Computed values

compound  case  theory  remark  maximum total electron ionization cross section σ_max [Å²]  energy of the electron-impact ionisation cross-section maximum [eV]
gaseous GeCl(OH)3  name: chlorotrihydroxygermane  binary-encounter-Bethe (BEB) theory on Hartree-Fock orbitals with an ωB97M-V threshold  not checked against measurements  10.5  86
gaseous PbBr3  name: lead tribromide  binary-encounter-Bethe (BEB) theory on Hartree-Fock orbitals with an ωB97M-V threshold  not checked against measurements; too low, as an outer core shell is left out  15.4  60
gaseous RhH(PF3)4  name: hydridotetrakis(trifluorophosphine)rhodium  binary-encounter-Bethe (BEB) theory on Hartree-Fock orbitals with an ωB97M-V threshold  not checked against measurements; Hartree-Fock's electronic state may differ from DFT's  24.0  112
gaseous HfBr2  name: hafnium dibromide  binary-encounter-Bethe (BEB) theory on Hartree-Fock orbitals with an ωB97M-V threshold  not checked against measurements; Hartree-Fock's electronic state may differ from DFT's; spin-contaminated  12.8  59
gaseous Ta(NtBu)F3  name: (tert-butylimido)trifluorotantalum  binary-encounter-Bethe (BEB) theory on Hartree-Fock orbitals with an ωB97M-V threshold  not checked against measurements; Hartree-Fock's electronic state may differ from DFT's  18.2  88
gaseous ReO2(OH)  name: hydroxodioxorhenium  binary-encounter-Bethe (BEB) theory on Hartree-Fock orbitals with an ωB97M-V threshold  not checked against measurements; Hartree-Fock's electronic state may differ from DFT's  8.34  94
gaseous AlEtCl  name: chloro(ethyl)aluminium  binary-encounter-Bethe (BEB) theory on Hartree-Fock orbitals with an ωB97M-V threshold  not checked against measurements  12.1  66
gaseous AlCl(OiPr)  name: chloro(isopropoxo)aluminium  binary-encounter-Bethe (BEB) theory on Hartree-Fock orbitals with an ωB97M-V threshold  not checked against measurements  15.0  74
gaseous GeMe3  name: trimethylgermanium  binary-encounter-Bethe (BEB) theory on Hartree-Fock orbitals with an ωB97M-V threshold  not checked against measurements  12.7  67
gaseous Ge(iPr)Cl3  name: trichloro(isopropyl)germane  binary-encounter-Bethe (BEB) theory on Hartree-Fock orbitals with an ωB97M-V threshold  not checked against measurements  19.3  72
gaseous GeBrI  name: bromoiodogermylene  binary-encounter-Bethe (BEB) theory on Hartree-Fock orbitals with an ωB97M-V threshold  not checked against measurements  13.0  55
gaseous MoClI  name: chloroiodomolybdenum  binary-encounter-Bethe (BEB) theory on Hartree-Fock orbitals with an ωB97M-V threshold  not checked against measurements; Hartree-Fock's electronic state may differ from DFT's  13.1  62
gaseous CoO2  name: cobalt dioxide  binary-encounter-Bethe (BEB) theory on Hartree-Fock orbitals with an ωB97M-V threshold  not checked against measurements; its ionization threshold is unsure; Hartree-Fock's electronic state may differ from DFT's; a ground state's spin is unsure; spin-contaminated  5.36  111
gaseous InHI2  name: hydridodiiodoindium  binary-encounter-Bethe (BEB) theory on Hartree-Fock orbitals with an ωB97M-V threshold  not checked against measurements  14.5  58
gaseous TiH2F  name: fluorodihydridotitanium  binary-encounter-Bethe (BEB) theory on Hartree-Fock orbitals with an ωB97M-V threshold  not checked against measurements; Hartree-Fock's electronic state may differ from DFT's; an electronic state is unsure  5.30  82
gaseous Si(allyl)Cl3  name: (allyl)trichlorosilane  binary-encounter-Bethe (BEB) theory on Hartree-Fock orbitals with an ωB97M-V threshold  not checked against measurements  18.3  73
gaseous IrO4  name: iridium tetroxide  binary-encounter-Bethe (BEB) theory on Hartree-Fock orbitals with an ωB97M-V threshold  not checked against measurements; its ionization threshold is unsure; Hartree-Fock's electronic state may differ from DFT's  8.59  105
gaseous MnBr  name: manganese monobromide  binary-encounter-Bethe (BEB) theory on Hartree-Fock orbitals with an ωB97M-V threshold  not checked against measurements; Hartree-Fock's electronic state may differ from DFT's  8.17  56
gaseous SOBr  name: bromooxosulfur  binary-encounter-Bethe (BEB) theory on Hartree-Fock orbitals with an ωB97M-V threshold  not checked against measurements  7.87  74
gaseous MoH5  name: molybdenum pentahydride  binary-encounter-Bethe (BEB) theory on Hartree-Fock orbitals with an ωB97M-V threshold  not checked against measurements; Hartree-Fock's electronic state may differ from DFT's  7.55  66
gaseous InFBr  name: bromofluoroindium  binary-encounter-Bethe (BEB) theory on Hartree-Fock orbitals with an ωB97M-V threshold  not checked against measurements  8.43  78
gaseous RuH2(PF3)3  name: dihydridotris(trifluorophosphine)ruthenium  binary-encounter-Bethe (BEB) theory on Hartree-Fock orbitals with an ωB97M-V threshold  not checked against measurements; Hartree-Fock's electronic state may differ from DFT's  19.9  108
gaseous La(SH)  name: (sulfanyl)lanthanum  binary-encounter-Bethe (BEB) theory on Hartree-Fock orbitals with an ωB97M-V threshold  not checked against measurements; its ionization threshold is unsure; Hartree-Fock's electronic state may differ from DFT's; spin-contaminated  12.6  46
gaseous InMeI  name: iodo(methyl)indium  binary-encounter-Bethe (BEB) theory on Hartree-Fock orbitals with an ωB97M-V threshold  not checked against measurements  12.7  60
gaseous AlH3(OMe2)  name: (dimethyl ether)trihydridoaluminium  binary-encounter-Bethe (BEB) theory on Hartree-Fock orbitals with an ωB97M-V threshold  not checked against measurements  11.4  70
gaseous Nb(NH2)5  name: pentaamidoniobium  binary-encounter-Bethe (BEB) theory on Hartree-Fock orbitals with an ωB97M-V threshold  not checked against measurements; Hartree-Fock's electronic state may differ from DFT's  17.8  78
gaseous AlCl(NMe2)  name: chloro(dimethylamido)aluminium  binary-encounter-Bethe (BEB) theory on Hartree-Fock orbitals with an ωB97M-V threshold  not checked against measurements  13.7  70
gaseous AlO2  name: aluminium dioxide  binary-encounter-Bethe (BEB) theory on Hartree-Fock orbitals with an ωB97M-V threshold  not checked against measurements  5.51  84
gaseous TiCpCl  name: chloro(cyclopentadienyl)titanium  binary-encounter-Bethe (BEB) theory on Hartree-Fock orbitals with an ωB97M-V threshold  not checked against measurements; Hartree-Fock's electronic state may differ from DFT's  17.3  73
gaseous MoBr(CO)3  name: bromotricarbonylmolybdenum  binary-encounter-Bethe (BEB) theory on Hartree-Fock orbitals with an ωB97M-V threshold  not checked against measurements; Hartree-Fock's electronic state may differ from DFT's  15.7  82
gaseous TiCl3(OH)  name: trichloro(hydroxo)titanium  binary-encounter-Bethe (BEB) theory on Hartree-Fock orbitals with an ωB97M-V threshold  not checked against measurements; Hartree-Fock's electronic state may differ from DFT's  13.3  77
gaseous P(OH)2  name: dihydroxophosphorus  binary-encounter-Bethe (BEB) theory on Hartree-Fock orbitals with an ωB97M-V threshold  not checked against measurements  6.69  82